DFT results

free-standing ZrO2 slab (parent phase: tetragonal P42/nmc, orientation: (001), cation layers: 6), hkl in the 3.6 × 3.6 × 5.2 Å cell setting, 1 HF/26 Å² adsorbed on each face
functional: one-shot HSE06 on r²SCAN+rVV10 orbitals and geometries
remark: not checked against measurements; the film left that phase as it relaxed, and what it became depends on the search
slab energy in excess of the bulk crystal and free HF at 0 K, divided by the total area of both surfaces: -0.065 J m⁻²
E − E_ref (ref.: bulk monoclinic P21/c with isolated HF at 0 K): 79.1 meV per cation
energy of adsorption on the initially bare film, per HF (negative when energetically favoured): -2.152 eV

slab model of the orthorhombic Pca21 HfO2 (001) surface (free-standing, 3 cation layers), c as the polar axis, unpassivated
functional: PBEsol on r²SCAN+rVV10 geometries
remark: not checked against measurements; includes the effect of the field from its faces' net charge; it may have no barrier to the lower form; only metastable
surface excess energy per unit area relative to the parent crystal, averaged over both sides: 2.306 J m⁻²
energy above the bulk monoclinic (P21/c) polymorph: 1316.9 meV per cation

slab model of the orthorhombic Pca21 Hf0.5Zr0.5O2 (111) surface (free-standing, 5 cation layers), polar axis c, Hf and Zr in alternate planes, at -3% biaxial strain, bare, faces named by its polarization as cut
functional: LDA on r²SCAN+rVV10 geometries
remark: not checked against measurements; the film left that phase as it relaxed, and what it became depends on the search
(E_slab − N·E_bulk)/(2A), with E_bulk at the same strain as the slab: 1.341 J m⁻²
energy above the unstrained bulk P21/c phase: 435.2 meV per cation
vacuum-level shift on going from the negatively to the positively polarised face: 0.35 eV